Simulation summary

1. Cr6O (space group P-31m): DFT-LDA (remark: without LO-TO splitting) top zone-centre optical mode 608 cm^-1
2. TiMo3S5Te3 (space group P3m1): DFT-LDA electronic density of states near the Fermi level (within about 0.4 eV) 0.296 states/eV per atom
3. Pt2Cu5Ag (space group I4/mmm): r2SCAN meta-GGA atomic volume 13.2 Å³ per atom
4. Sb3Ga2N4As (space group R3m), fixed In3Ga2N4As cell: HSE12s calculated band gap E_g 0.00 eV
5. dimanganese boride (Mn2B) (space group I4/mcm): DFT-LDA electronic density of states near the Fermi level (within about 0.4 eV) 0.987 states/eV per atom
6. TiAlO3 (space group R-3): r²SCAN+D3(BJ)-ATM calculated band gap E_g 0.00 eV
7. MgCd2HgS4 (space group I-42m): r2SCAN meta-GGA electron effective mass 0.18 m_e
8. CsCu2BiCl6 (space group R-3): r2SCAN meta-GGA atomic volume 33.3 Å³ per atom
9. Nb6Mo (space group C2/m): GGA-PBEsol incompressibility 193 GPa
10. Ga7P3As3Sb (space group R3m): GGA-PBEsol heat of formation -0.29 eV atom⁻¹
11. InAs (space group P4/nmm): rVV10 lowest q = 0 optical phonon frequency ν_opt (minus sign if imaginary) 57.85 cm^-1
12. Ru2Ga3 (space group I4/mmm): MACE-MPA-0 (machine-learned potential) lowest q = 0 optical phonon frequency ν_opt (minus sign if imaginary) 96.30 cm^-1